Computed values

compound, space group, method, mean atoms-in-molecules (AIM) charge on Sc [e], mean atoms-in-molecules (AIM) charge on Au [e], mean atoms-in-molecules (AIM) charge on Sb [e]
Sc3Au3Sb4, I-43d, r2SCAN, 1.64, -1.27, -0.28